Computed values

Formula	Space group	System	Theory	Remark	Result
CsCl-type CuPd	-	W replacing Cu (W_Cu), on 1 of 16 sublattice sites	r²SCAN	-	cell length a 2.989 angstrom; mean distance between the dopant and its 8 nearest neighbours 2.579 angstrom; change in cell volume per atom 0.924 %
KMnCl3	P4/mbm	(100) surface, 10.3 Å film	BLYP	not the ground state	E_vac − E_CBM 4.04 eV
ScSb3Se4Te2	Pm, monoclinic	-	r²SCAN+D3(BJ)-ATM+SOC	-	calculated direct gap Eg,dir 0.768 eV
Al2AsSb	P3m1	-	PBEsol	-	isotropic aggregate VS 2.818 km/s; Debye temperature ΘD from the average sound velocity 315.8 K